{"compound": "(110) fcc Zr surface", "system": "d_slab = 14.2 Å", "method": "r2SCAN", "electron work function [eV]": 3.2, "measured": "Zr (phase not stated): work function = 4.1 eV (polycrystal, Richardson value with fitted prefactor, thermionic emission)"}
{"compound": "(110) Zr₄NbZn₅ surface", "space_group": "#123", "system": "d_slab = 4.8 Å", "method": "HSEsol", "electron work function [eV]": 4.4}
{"compound": "Hf5TaC6", "space_group": "C2/m", "system": "(010) surface, 9.7 Å film", "method": "PBEsol", "electron work function [eV]": 3.5}
{"compound": "Lu₂Ni₂In", "system": "thin film exposing the (100) face, ~7 Å thick, outermost Lu replaced by Sc", "method": "r2SCAN", "electron work function [eV]": 3.2}
{"compound": "(010) Sr₄Cu₂Al₃ surface", "space_group": "#12", "system": "d_slab = 8.0 Å", "method": "PBEsol", "electron work function [eV]": 2.6}
{"compound": "Y3Rh2Sn", "system": "(101) film, about 10 Å thick (on the ordered crystal's own axes), with Co for the outermost Rh", "method": "PBEsol", "electron work function [eV]": 3.4}
{"compound": "(110) MgSc₅Ir₄ surface", "space_group": "#123", "system": "d_slab = 8.9 Å", "method": "r2SCAN+D3(BJ)", "electron work function [eV]": 4.0}
{"compound": "(100) Ni₂HfGe₂ surface", "space_group": "#129", "system": "d_slab = 5.6 Å", "method": "PBEsol", "electron work function [eV]": 4.4}
{"compound": "(001) NbNi₄P₂ surface", "space_group": "#136", "system": "d_slab = 3.5 Å", "method": "SOGGA", "electron work function [eV]": 4.7}
{"compound": "(101) Hf₂TiRh₃ surface", "space_group": "#123", "system": "d_slab = 8.8 Å", "method": "r2SCAN+SOC", "electron work function [eV]": 4.0}
{"compound": "(101) Fe₃Pt₂ surface", "space_group": "#139", "system": "d_slab = 7.9 Å", "method": "TM", "electron work function [eV]": 4.7}
{"compound": "Ti₄CSb₂", "system": "thin film exposing the (001) face, thickness: approx. 14 Å, indexing: ordered cell", "method": "optB88-vdW", "electron work function [eV]": 3.8}